Simulation summary

Formula & System & Functional & Remark & Result \\
\hline
amorphous multicomponent oxide with In, Ga and Zn cations in a mole ratio of 5:1:3 & O atom (neighbours Ga at 1.88 Å (which has 3 O), In at 2.05 Å (5 O), In at 2.18 Å (6 O); 2.96 Å from the defect) at an O vacancy (charge 0; the missing O was bonded to 1 In, 1 Ga and 1 Zn; nearest metals Ga at 1.4 Å, Zn at 1.6 Å, In at 2.1 Å, Zn at 3.3 Å and Zn at 3.4 Å) & r²SCAN & such values missed their lab check; a learned potential made the glass & nuclear quadrupole coupling constant C_Q of ¹⁷O 5.02 MHz; quadrupolar asymmetry 0.48 \\
gaseous Co(OAc)2 & name: bis(acetato)cobalt & binary-encounter-Bethe (BEB) theory on Hartree-Fock orbitals with an ωB97M-V threshold & not checked against measurements; its ionization threshold is unsure; Hartree-Fock's electronic state differs from DFT's, so it's rougher & electron-impact TICS at 10 eV 0.00551 Å²; electron-impact TICS at 12 eV 0.0496 Å²; electron-impact TICS at 15 eV 0.702 Å²; electron-impact TICS at 20 eV 3.26 Å² \\
amorphous ternary oxide containing gallium and zinc in a mole ratio of 1 to 5 & O atom (bonded to 4 Zn; 3.78 Å from the defect) (the higher in coupling of 2 such) at interstitial H (charge -1; as a hydroxyl; nearest metals Zn at 2.3 Å, Zn at 2.4 Å, Zn at 2.6 Å, Ga at 2.6 Å and Zn at 2.6 Å) & LAK on r2SCAN geometries & such values missed their lab check; a learned potential made the glass; metals trap two of the electrons, and in HSE06 such forms are almost never as stable as charge +1; includes a lasting rearrangement of the glass & nuclear quadrupole coupling constant C_Q of ¹⁷O 1.97 MHz \\
polar orthorhombic (Pca21) HfO2 with La on 6.25% of the cation sites and compensating vacancies on 1.56% of the O sites & clamped to the polar phase's (001) plane at -2% biaxial strain, in its own lowest orientation, one quasi-random Hf30La2O63 cell & r2SCAN+rVV10 & not checked against measurements & theoretical Eg (counting any defect levels) 4.05 eV \\